Relaxed structures from a DFT study of interstitial O at the threading screw (c-type) dislocation in GaN (P63mc)

They can include metastable forms and reference structures, such as a clean host or a free molecule. Learned potentials proposed many of the starting structures, and made any amorphous part.

The defect in the dipole's cell (Ga336N336O), relaxed in r2SCAN:
673
Lattice="17.5781 -19.2567 2.5678 20.6375 19.2567 -2.5087 0 0 10.3674" pbc="T T T"
N 15.378 13.298 -1.396
N 16.963 10.533 -1.339
N 23.308 10.57 -1.3
N 24.893 13.338 -1.295
N 20.136 10.552 -1.242
N 18.548 13.309 -1.196
N 21.721 13.326 -1.166
N 20.119 16.082 -0.962
N 23.293 16.097 -1
Ga 13.745 8.698 -0.916
Ga 26.497 8.761 -0.876
Ga 15.342 11.451 -0.802
Ga 15.337 5.95 -0.655
Ga 24.892 6.006 -0.652
Ga 16.935 8.702 -0.681
Ga 23.316 8.737 -0.658
Ga 24.916 11.49 -0.73
Ga 20.127 8.719 -0.592
Ga 18.533 11.457 -0.621
Ga 21.726 11.474 -0.597
Ga 16.935 14.202 -0.583
Ga 18.531 5.965 -0.5
Ga 21.716 5.984 -0.496
Ga 20.126 14.212 -0.468
Ga 23.319 14.227 -0.515
N 4.249 3.243 -0.262
Ga 16.942 3.213 -0.319
Ga 20.121 3.227 -0.262
Ga 23.272 3.247 -0.312
Ga 18.519 16.954 -0.261
Ga 21.705 16.966 -0.238
N 32.773 3.201 -0.06
Ga 12.197 0.462 0.02
Ga 15.382 0.467 -0.004
Ga 18.562 0.47 0.015
Ga 21.727 0.482 0.033
Ga 24.863 0.512 0.025
N 7.495 3.232 0.053
N 9.264 0.388 0.232
Ga 2.632 2.29 0.216
Ga 17.006 -2.285 0.328
Ga 5.827 2.288 0.344
Ga 34.445 2.253 0.335
Ga 23.379 -2.265 0.397
N 28.244 -3.167 0.498
Ga 13.825 -2.283 0.482
N 9.05 5.951 0.5
N 31.207 5.969 0.473
Ga 26.556 -2.232 0.633
Ga 31.202 2.231 0.564
N 10.616 8.704 0.695
N 29.649 8.737 0.739
Ga 24.978 -5.015 0.791
N 8.948 -3.142 0.773
N 10.737 3.215 0.806
N 29.52 3.236 0.794
Ga 32.85 5.016 0.816
N 7.429 -5.918 0.917
Ga 12.244 -5.021 0.906
Ga 10.635 -2.242 0.936
Ga 9.049 2.386 0.869
Ga 7.391 5.033 0.868
N 12.217 5.945 0.972
N 28.037 5.991 0.952
N 13.788 8.696 1.04
Ga 10.65 -7.765 1.139
Ga 26.566 -7.781 1.082
N 31.376 -3.166 1.143
Ga 8.982 7.78 1.148
N 26.471 8.747 1.078
Ga 28.149 -4.998 1.192
N 15.388 11.437 1.151
N 24.893 11.505 1.225
N 5.814 -3.16 1.309
N 15.366 5.92 1.302
N 24.884 5.968 1.302
N 16.959 8.685 1.273
N 23.303 8.728 1.296
N 18.551 11.459 1.332
Ga 29.736 -7.79 1.446
Ga 9.063 -4.98 1.36
N 13.796 3.137 1.441
N 26.438 3.194 1.399
Ga 10.579 5.024 1.39
Ga 29.692 5.078 1.367
N 20.132 8.706 1.361
N 21.721 11.482 1.356
N 16.979 14.212 1.369
N 23.307 14.256 1.439
Ga 7.474 -7.761 1.499
N 34.525 -3.179 1.502
Ga 29.729 -2.204 1.535
N 18.544 5.933 1.455
N 21.718 5.952 1.458
Ga 12.159 7.786 1.537
N 20.138 14.234 1.485
N 16.965 3.166 1.638
N 23.308 3.19 1.646
Ga 28.1 7.827 1.562
Ga 13.752 10.534 1.646
Ga 31.325 -5.037 1.679
N 7.163 -0.37 1.656
N 28.23 0.363 1.736
N 20.14 3.181 1.695
Ga 26.516 10.58 1.721
N 18.554 16.988 1.692
N 21.717 17.003 1.715
Ga 5.875 -5.025 1.781
N 1.027 -0.409 1.836
N 4.166 -0.388 1.795
N 32.886 -0.389 1.836
Ga 15.341 7.781 1.842
Ga 15.368 13.251 1.834
Ga 7.398 -2.25 1.883
N 36.074 -0.415 1.893
Ga 28.068 2.298 1.891
Ga 13.746 5.027 1.87
Ga 26.506 5.073 1.856
Ga 24.918 7.822 1.864
Ga 16.947 10.524 1.891
Ga 23.328 10.565 1.931
Ga 24.927 13.325 1.934
N 29.534 -0.276 2.046
N 12.249 0.289 1.976
N 15.411 0.394 1.952
N 18.585 0.418 1.971
N 21.769 0.428 1.991
N 24.969 0.425 1.99
Ga 18.538 7.79 2.003
Ga 21.73 7.808 2.012
Ga 20.137 10.545 1.989
Ga 18.546 13.279 2.033
Ga 32.906 -2.306 2.129
Ga 12.227 2.218 2.055
Ga 16.943 5.041 2.104
Ga 23.323 5.066 2.108
Ga 21.734 13.303 2.064
N 18.609 -16.022 2.231
Ga 4.25 -2.276 2.179
N 2.622 2.353 2.172
Ga 20.136 5.053 2.176
Ga 23.325 16.06 2.227
N 15.389 -16.032 2.271
N 17.015 -2.337 2.282
N 20.207 -2.326 2.271
Ga 8.805 0.344 2.304
Ga 15.375 2.287 2.322
Ga 24.913 2.324 2.333
N 34.456 2.343 2.287
N 5.805 2.382 2.293
Ga 20.134 16.039 2.266
N 13.836 -2.362 2.434
N 23.411 -2.319 2.357
Ga 18.555 2.3 2.409
Ga 21.736 2.311 2.42
N 16.994 -13.291 2.484
N 20.209 -13.283 2.498
N 18.612 -5.071 2.487
N 21.811 -5.062 2.539
N 13.775 -13.298 2.628
N 18.604 -10.55 2.597
N 17.007 -7.815 2.626
N 20.211 -7.806 2.615
N 15.418 -5.081 2.583
N 26.644 -2.335 2.614
Ga 34.489 0.442 2.647
Ga 2.603 0.464 2.575
Ga 5.718 0.477 2.576
Ga 31.371 0.542 2.627
Ga 37.66 0.453 2.642
N 31.256 2.419 2.584
N 23.423 -13.287 2.685
N 15.396 -10.556 2.673
N 21.813 -10.544 2.679
N 25.009 -5.047 2.747
Ga 17.003 -0.454 2.706
Ga 20.179 -0.445 2.716
Ga 17.012 -16.975 2.775
N 13.81 -7.816 2.79
N 23.412 -7.798 2.756
Ga 13.844 -0.46 2.754
Ga 23.368 -0.43 2.752
Ga 26.576 -0.423 2.78
N 8.963 2.269 2.825
N 7.42 5.061 2.821
N 32.842 5.093 2.769
N 12.194 -10.538 2.903
N 25.014 -10.549 2.914
N 12.232 -5.09 2.858
N 10.68 -2.421 2.896
Ga 18.603 -14.221 3.042
N 26.601 -7.796 3.039
Ga 18.615 -3.202 2.983
Ga 21.802 -3.189 3.025
Ga 4.203 3.215 2.964
Ga 15.408 -14.231 3.098
Ga 21.791 -14.218 3.137
N 10.608 -7.769 3.096
Ga 15.443 -3.211 3.068
Ga 10.716 -0.534 3.105
N 9.029 7.767 3.106
Ga 17.011 -11.474 3.224
Ga 20.199 -11.465 3.231
Ga 17.026 -5.963 3.202
Ga 20.208 -5.951 3.184
N 28.201 -5.061 3.15
Ga 25.001 -3.165 3.203
Ga 32.896 3.206 3.152
Ga 15.427 -8.723 3.335
Ga 18.611 -8.714 3.251
Ga 21.796 -8.706 3.321
Ga 23.391 -5.94 3.316
N 9.01 -4.989 3.321
Ga 7.377 3.181 3.265
N 29.627 5.08 3.296
Ga 13.82 -11.475 3.374
Ga 23.382 -11.466 3.398
N 29.783 -7.8 3.403
Ga 13.853 -5.975 3.381
Ga 12.302 -3.24 3.363
N 10.625 4.971 3.352
Ga 24.973 -8.71 3.538
N 7.43 -7.749 3.456
N 29.928 -2.476 3.481
N 12.201 7.751 3.495
N 28.061 7.814 3.515
Ga 12.237 -8.704 3.565
Ga 26.557 -5.95 3.611
N 31.414 -5.092 3.628
N 13.788 10.525 3.602
Ga 10.645 -11.46 3.679
Ga 10.655 -5.931 3.724
N 5.844 -4.976 3.739
Ga 28.191 -3.232 3.716
Ga 8.977 5.926 3.724
Ga 31.296 5.961 3.704
N 26.484 10.574 3.676
N 7.431 -2.169 3.842
N 27.962 2.271 3.825
N 13.793 4.985 3.828
N 26.463 5.052 3.807
N 15.374 7.761 3.797
N 24.892 7.808 3.817
N 16.966 10.529 3.844
N 15.382 13.29 3.787
Ga 9.061 -8.687 3.902
Ga 28.147 -8.714 3.87
Ga 29.629 3.249 3.857
Ga 10.569 8.699 3.923
N 20.141 10.547 3.942
N 23.312 10.564 3.884
N 24.896 13.333 3.889
Ga 29.746 -5.971 4.034
Ga 9.081 -3.162 3.977
N 12.241 2.176 4
Ga 10.565 3.138 4
N 18.551 7.777 3.955
N 21.723 7.794 3.964
Ga 29.702 8.73 3.968
N 18.556 13.298 3.987
N 21.725 13.322 4.018
Ga 7.478 -5.925 4.145
N 32.996 -2.292 4.075
N 4.257 -2.23 4.135
Ga 29.727 -0.687 4.107
N 16.964 5.011 4.058
N 20.138 5.027 4.129
N 23.304 5.043 4.06
Ga 12.151 5.931 4.2
Ga 28.098 5.995 4.186
N 20.126 16.077 4.222
N 23.297 16.094 4.184
N 15.381 2.246 4.276
N 24.885 2.295 4.283
Ga 13.746 8.696 4.268
Ga 26.513 8.741 4.306
Ga 31.389 -3.31 4.389
N 18.558 2.265 4.363
N 21.729 2.278 4.373
Ga 15.344 11.444 4.382
Ga 5.897 -3.172 4.534
N 2.651 0.504 4.527
N 5.852 0.538 4.508
Ga 15.34 5.948 4.53
Ga 24.919 5.991 4.532
Ga 16.938 8.699 4.503
Ga 23.325 8.73 4.527
Ga 24.921 11.483 4.453
N 31.352 0.388 4.582
N 34.517 0.479 4.597
N 37.684 0.492 4.595
Ga 26.526 3.261 4.627
Ga 20.132 8.714 4.592
Ga 18.538 11.449 4.564
Ga 21.729 11.469 4.587
Ga 16.945 14.184 4.602
N 17.011 -16.917 4.731
Ga 34.536 -3.248 4.725
N 13.777 -0.509 4.71
N 16.978 -0.491 4.661
N 20.161 -0.481 4.67
N 23.322 -0.473 4.705
N 26.419 -0.467 4.739
Ga 13.741 3.199 4.663
Ga 18.537 5.962 4.684
Ga 21.729 5.979 4.688
Ga 20.13 14.207 4.715
Ga 23.322 14.224 4.669
N 18.602 -3.226 4.938
Ga 7.509 -0.401 4.896
N 4.253 3.244 4.921
Ga 16.95 3.212 4.865
Ga 20.141 3.225 4.923
Ga 23.325 3.248 4.872
Ga 18.527 16.945 4.923
Ga 21.709 16.964 4.945
N 18.603 -14.172 4.997
N 15.394 -3.232 5.024
N 21.809 -3.219 4.981
Ga 32.933 -0.542 5.025
Ga 4.262 -0.447 5.029
Ga 28.025 0.535 4.955
N 15.402 -14.178 5.053
N 21.8 -14.164 5.09
N 20.214 -5.962 5.138
Ga 1.064 -0.461 5.064
Ga 36.101 -0.48 5.118
N 10.466 -0.405 5.085
N 32.864 3.217 5.1
N 17.004 -11.441 5.177
N 20.207 -11.436 5.184
N 18.61 -8.702 5.205
N 17.007 -5.967 5.157
N 25.023 -3.211 5.164
Ga 12.198 0.462 5.204
Ga 15.384 0.467 5.18
Ga 18.568 0.47 5.199
Ga 21.741 0.484 5.217
Ga 24.889 0.518 5.205
N 7.497 3.232 5.237
N 13.802 -11.44 5.329
N 15.404 -8.704 5.289
N 21.815 -8.702 5.275
N 13.797 -5.962 5.337
N 23.422 -5.96 5.272
N 12.168 -3.205 5.326
N 23.41 -11.447 5.352
N 9.265 0.389 5.416
Ga 2.638 2.29 5.4
Ga 15.424 -16.059 5.495
Ga 18.605 -16.048 5.458
N 12.198 -8.697 5.522
N 25.015 -8.716 5.495
Ga 17.008 -2.284 5.511
Ga 20.197 -2.278 5.499
Ga 5.83 2.289 5.528
Ga 34.485 2.256 5.515
N 10.606 -11.452 5.635
N 26.619 -5.957 5.57
Ga 23.386 -2.26 5.583
Ga 31.32 2.163 5.6
Ga 17.009 -13.302 5.712
Ga 20.193 -13.294 5.727
N 10.591 -5.931 5.684
Ga 18.611 -5.034 5.716
N 28.25 -3.178 5.676
Ga 13.826 -2.283 5.666
N 9.051 5.952 5.684
N 31.233 5.971 5.661
Ga 18.606 -10.544 5.827
N 28.195 -8.729 5.827
Ga 20.204 -7.786 5.845
Ga 15.427 -5.038 5.813
Ga 21.799 -5.026 5.768
Ga 26.569 -2.231 5.817
N 29.681 3.206 5.775
Ga 13.829 -13.301 5.856
Ga 23.375 -13.3 5.911
Ga 15.422 -10.547 5.902
Ga 21.792 -10.541 5.908
N 9.019 -8.692 5.858
Ga 17.018 -7.791 5.856
N 10.617 8.705 5.879
N 29.656 8.736 5.924
Ga 13.833 -7.789 6.021
Ga 23.39 -7.783 5.985
N 29.789 -5.96 5.991
Ga 24.981 -5.013 5.975
N 8.948 -3.143 5.956
N 10.738 3.215 5.991
Ga 32.868 5.002 5.996
Ga 24.977 -10.552 6.142
Ga 12.239 -10.539 6.13
N 7.43 -5.92 6.101
Ga 12.244 -5.021 6.09
Ga 10.635 -2.242 6.119
Ga 9.05 2.386 6.053
Ga 7.392 5.033 6.051
N 28.074 5.966 6.134
N 12.219 5.945 6.156
N 13.789 8.696 6.224
Ga 10.65 -7.765 6.323
Ga 26.566 -7.783 6.266
N 31.383 -3.185 6.324
Ga 8.983 7.78 6.332
N 26.481 8.736 6.259
N 15.389 11.436 6.335
Ga 28.148 -5.005 6.376
N 24.896 11.5 6.408
Ga 9.063 -4.981 6.544
N 5.815 -3.161 6.493
Ga 29.721 4.996 6.496
N 15.369 5.919 6.486
N 24.911 5.95 6.487
N 16.961 8.684 6.457
N 20.136 8.704 6.545
N 23.312 8.72 6.48
N 18.553 11.458 6.517
N 21.724 11.479 6.54
Ga 29.736 -7.794 6.63
N 13.799 3.137 6.625
N 26.59 3.156 6.581
Ga 10.58 5.025 6.574
N 18.549 5.931 6.639
N 21.73 5.946 6.643
N 16.979 14.213 6.556
N 23.308 14.255 6.623
Ga 7.476 -7.764 6.683
N 34.547 -3.207 6.68
Ga 29.731 -2.239 6.726
Ga 12.16 7.786 6.721
Ga 28.113 7.809 6.733
N 20.139 14.234 6.668
N 7.164 -0.37 6.84
N 16.971 3.165 6.822
N 23.353 3.182 6.826
Ga 13.753 10.534 6.83
Ga 31.327 -5.051 6.863
N 28.286 0.361 6.926
N 20.157 3.179 6.878
Ga 26.519 10.572 6.902
N 18.551 16.989 6.876
N 21.715 17.003 6.9
Ga 5.876 -5.027 6.965
N 32.957 -0.468 6.984
N 1.033 -0.411 7.019
N 4.168 -0.389 6.979
Ga 26.541 5.042 7.028
Ga 15.343 7.781 7.025
Ga 24.929 7.81 7.044
Ga 15.368 13.252 7.019
Ga 7.398 -2.251 7.067
N 36.09 -0.424 7.075
N 15.414 0.394 7.136
Ga 28.303 2.282 7.125
Ga 13.748 5.027 7.054
Ga 16.948 10.524 7.075
Ga 23.332 10.561 7.113
Ga 24.928 13.322 7.117
N 29.562 -0.326 7.221
N 12.251 0.289 7.16
N 18.59 0.418 7.155
N 21.779 0.427 7.174
N 24.99 0.415 7.168
Ga 12.228 2.219 7.239
Ga 18.541 7.789 7.186
Ga 21.736 7.804 7.194
Ga 20.139 10.544 7.173
Ga 18.545 13.281 7.218
Ga 21.734 13.302 7.247
Ga 32.932 -2.357 7.312
Ga 16.946 5.041 7.288
Ga 23.339 5.058 7.29
N 18.62 -16.02 7.414
Ga 4.251 -2.277 7.363
N 2.624 2.353 7.356
Ga 20.143 5.051 7.359
Ga 23.323 16.059 7.411
N 15.418 -16.028 7.452
N 17.017 -2.336 7.466
N 20.21 -2.324 7.454
N 23.416 -2.318 7.541
Ga 8.806 0.344 7.488
N 31.501 2.232 7.538
Ga 15.379 2.287 7.505
Ga 24.982 2.315 7.493
N 34.471 2.327 7.48
N 5.806 2.382 7.478
Ga 20.131 16.04 7.45
N 13.837 -2.361 7.617
Ga 18.563 2.3 7.591
Ga 21.76 2.31 7.598
N 17.001 -13.288 7.668
N 20.212 -13.282 7.682
N 18.613 -5.07 7.67
N 21.813 -5.06 7.723
N 13.787 -13.294 7.815
N 18.606 -10.548 7.781
N 17.009 -7.813 7.809
N 20.212 -7.805 7.799
N 15.419 -5.08 7.767
N 26.654 -2.333 7.795
Ga 31.439 0.366 7.783
Ga 34.506 0.422 7.832
Ga 37.667 0.45 7.827
Ga 2.606 0.463 7.759
Ga 5.719 0.476 7.76
N 23.425 -13.286 7.868
N 15.399 -10.554 7.857
N 21.814 -10.543 7.863
N 23.413 -7.797 7.94
N 25.012 -5.045 7.931
Ga 13.845 -0.459 7.938
Ga 17.006 -0.453 7.889
Ga 20.185 -0.444 7.899
Ga 23.379 -0.427 7.936
Ga 17.028 -16.975 7.958
N 13.811 -7.815 7.974
N 12.232 -5.09 8.042
Ga 26.592 -0.419 7.965
N 8.963 2.27 8.008
N 7.42 5.062 8.005
N 32.823 5.071 7.962
N 12.197 -10.535 8.087
N 25.015 -10.548 8.098
N 10.68 -2.421 8.079
Ga 4.204 3.215 8.148
Ga 18.607 -14.22 8.226
N 26.601 -7.796 8.222
Ga 18.617 -3.201 8.166
Ga 21.806 -3.187 8.208
O 30.19 2.299 8.174
Ga 15.416 -14.229 8.281
Ga 21.793 -14.218 8.321
N 10.609 -7.768 8.28
N 28.202 -5.06 8.335
Ga 15.444 -3.21 8.252
Ga 10.717 -0.534 8.288
N 9.029 7.768 8.29
Ga 17.014 -11.472 8.407
Ga 20.2 -11.464 8.415
Ga 18.613 -8.712 8.435
Ga 17.027 -5.962 8.386
Ga 20.209 -5.95 8.368
Ga 25.006 -3.161 8.385
Ga 7.377 3.181 8.449
Ga 32.932 3.201 8.362
Ga 15.428 -8.722 8.519
Ga 21.797 -8.705 8.504
Ga 23.392 -5.939 8.499
N 9.01 -4.989 8.505
Ga 12.303 -3.239 8.547
N 10.624 4.971 8.535
N 29.559 5.103 8.483
Ga 13.823 -11.474 8.556
Ga 23.383 -11.465 8.581
N 7.432 -7.751 8.64
N 29.784 -7.8 8.587
Ga 13.853 -5.974 8.565
Ga 12.238 -8.703 8.749
Ga 24.974 -8.709 8.722
N 29.927 -2.476 8.677
N 12.2 7.753 8.679
N 28.042 7.848 8.69
Ga 26.557 -5.949 8.795
N 31.415 -5.092 8.813
N 13.787 10.528 8.786
Ga 10.65 -11.466 8.864
Ga 10.655 -5.931 8.908
N 5.844 -4.977 8.923
Ga 28.192 -3.23 8.906
Ga 8.977 5.927 8.908
Ga 31.256 5.947 8.884
N 26.478 10.587 8.857
N 7.43 -2.17 9.026
N 13.791 4.986 9.012
N 26.429 5.059 8.99
N 15.372 7.763 8.981
N 24.883 7.817 8.999
Ga 9.063 -8.69 9.085
Ga 28.147 -8.713 9.054
N 27.773 2.25 9.091
N 18.547 7.78 9.139
N 21.717 7.799 9.147
Ga 10.569 8.7 9.107
Ga 29.696 8.734 9.15
Ga 29.747 -5.97 9.218
Ga 9.08 -3.163 9.161
N 12.238 2.176 9.183
Ga 10.563 3.138 9.182
N 16.96 5.012 9.242
N 23.286 5.044 9.244
Ga 7.478 -5.926 9.328
N 32.992 -2.288 9.264
N 4.256 -2.23 9.318
Ga 29.712 -0.662 9.289
Ga 29.235 3.439 9.335
N 20.128 5.029 9.312
N 24.789 2.27 9.445
Ga 12.15 5.932 9.383
Ga 28.041 6.057 9.367
N 15.376 2.246 9.459
N 18.544 2.264 9.544
Ga 31.387 -3.306 9.576
N 21.694 2.273 9.551
Ga 5.897 -3.173 9.718
N 2.647 0.504 9.711
N 5.85 0.538 9.692
N 16.974 -0.492 9.844
N 31.335 0.396 9.762
N 34.5 0.474 9.785
N 37.676 0.491 9.78
Ga 13.737 3.2 9.847
Ga 26.363 3.27 9.823
N 17.018 -16.92 9.916
Ga 34.53 -3.241 9.913
N 13.775 -0.509 9.894
N 20.152 -0.484 9.853
N 23.302 -0.482 9.889
N 26.383 -0.489 9.926
N 18.599 -3.228 10.122
Ga 7.507 -0.401 10.079
Ga 27.979 0.532 10.133
N 15.396 -14.183 10.239
N 18.601 -14.173 10.181
N 15.392 -3.233 10.208
N 21.803 -3.224 10.165
Ga 1.06 -0.46 10.249
Ga 32.904 -0.52 10.236
Ga 4.259 -0.447 10.213
N 21.8 -14.164 10.274
N 17.005 -5.969 10.34
N 20.212 -5.964 10.322
N 25.015 -3.217 10.346
Ga 36.091 -0.479 10.303
N 10.465 -0.405 10.268
N 17.002 -11.443 10.361
N 20.206 -11.436 10.368
N 18.608 -8.704 10.388
N 13.796 -11.446 10.512
N 23.409 -11.446 10.536
N 15.402 -8.708 10.473
N 21.814 -8.703 10.459
N 13.796 -5.964 10.521
N 23.42 -5.962 10.456
N 12.167 -3.205 10.51
Ga 18.607 -16.049 10.643
Ga 15.432 -16.065 10.681
N 12.196 -8.702 10.706
N 25.015 -8.715 10.679
Ga 20.193 -2.28 10.682
N 10.597 -11.461 10.822
N 26.619 -5.955 10.754
Ga 17.005 -13.304 10.896
Ga 20.192 -13.294 10.911
N 10.591 -5.931 10.867
Ga 18.61 -5.036 10.9
Ga 13.818 -13.305 11.038
Ga 18.604 -10.545 11.011
N 9.018 -8.689 11.042
N 28.196 -8.727 11.011
Ga 17.016 -7.793 11.04
Ga 20.203 -7.787 11.028
Ga 15.426 -5.039 10.997
Ga 21.797 -5.029 10.952
Ga 23.375 -13.299 11.095
Ga 15.418 -10.551 11.086
Ga 21.791 -10.541 11.091
Ga 13.831 -7.792 11.204
Ga 23.389 -7.784 11.169
N 29.789 -5.953 11.175
Ga 24.977 -10.551 11.326
Ga 12.232 -10.546 11.314
